C6H12MnN8O2 in C2/c, #15 was studied in HSE06, where its calculated electronic band gap equals 2.6 eV.

CuTaVS4 in Imma, #74 was studied in HSE06, where its calculated electronic band gap equals 0.0 eV.

Within HSE06, SrCa2Au6 in Immm, #71 is found to have a calculated electronic band gap of 0.0 eV.

Within r2SCAN+U, CaV(AsO4)2 in C2/m is found to have a calculated electronic band gap of 1.6 eV.